Computed values

Cs3Pr2PmS6 in C2/m, F-for-S substitution (F_S), Wyckoff 4i, x = 0.23, y = 0, z = 0.69, growth conditions giving the defect its lowest formation energy; r2SCAN+rVV10 with HSE06 band edges; energy of defect formation with the Fermi level at the gap centre -0.52 eV
m-HfO2, defect pair of a Ba-for-Hf substitution and a Si-for-Hf substitution (Ba_Hf–Si_Hf); r²SCAN (remark: the host may rearrange around Ba_Hf–Si_Hf(+1); a lower state of Ba_Hf–Si_Hf(+1) may be missing; the host may rearrange around Ba_Hf–Si_Hf(0)); (+/0) defect level above the top of the valence band 0.12 eV
LuMn4Al8 in I4/mmm, neutral Mn-site vacancy (V_Mn), in the manganese-rich limit; r²SCAN; defect formation energy without geometry optimisation 1.95 eV; change in net magnetic moment 3.3 μB
Ca2Hf3O8(110) surface in C2/m, terminated by O over O and Ca; r²SCAN; ESS − EV (filled surface states) 0.44 eV; mean of the two principal surface stresses (tension positive) 0.2 N/m
alpha-GaN, defect pair of a Be-for-Ga substitution and a Zn-for-Ga substitution (Be_Ga–Zn_Ga); r²SCAN; (−/2−) defect level above the top of the valence band 0.69 eV
PdTiO4 in I41md, C-for-O substitution (C_O), 8b lattice site, (x, y, z) = (0, 0.31, 0.99), host decomposition phases as chemical reservoirs; r2SCAN with HSE06 band edges (remark: further charges may be stable); energy of defect formation with the Fermi level at the gap centre 8.30 eV
Zn3(AsO4)2 in P21/c, F-for-O substitution (F_O), at (0.28, 0.64, 0.47) on a 4e lattice site; r2SCAN with HSE06 band edges; number of unpaired electrons per defect of charge +1 0.00; number of unpaired electrons per defect of charge 0 1; number of unpaired electrons per defect of charge -1 0.00
BiNiO(AsO4) in P-1, (100)-oriented surface, terminated by BiO over O, from the bulk band edges; HSE06; electron affinity χ 2.17 eV
Sr5W3O14(001) surface in Cc, terminated by Sr over Sr and O, from the bulk band edges; HSE06; ionization energy 4.22 eV
La3Ni2Pt2Ge4 in Immm, (Ni_Pt + Pt_Ni) defect complex, charge: 0; r²SCAN; close anti-site pair energy 0.35 eV
CsTa3O6(SeO3)2 in P-3m1, small hole polaron; r²SCAN; energy gain of the trapped state over the delocalized state 0.84 eV; Et − Ev 2.24 eV; lattice distortion energy 1.40 eV
AgCuCdSiTe4 in I-4, H interstitial (H_i), in the growth environment that most promotes this defect; r2SCAN+rVV10 with HSE06 band edges; formation energy in the +1 charge state with the Fermi level at the valence band maximum 1.26 eV; formation energy in the -1 charge state with the Fermi level at the valence band maximum 2.16 eV
wurtzite ZnO in P63mc, neutral Zn vacancy, Zn-rich; r²SCAN; defect formation energy without geometry optimisation 6.67 eV
YMoB4(010) surface in Pbam, terminated by B over B and Y, from the bulk band edges; HSE06; ionization energy 4.59 eV
GaTe in C2/m; r2SCAN+rVV10; E_exfol 12.7 meV/Å²; E_exf 66 meV/atom; ionization potential of the 2D sheet 5.19 eV
CH4LiO3P in P21/c; r2SCAN+rVV10; E_exfol 9.9 meV/Å²; E_exf 11 meV/atom; ionization potential of the 2D sheet 6.79 eV; 1L electron affinity 0.44 eV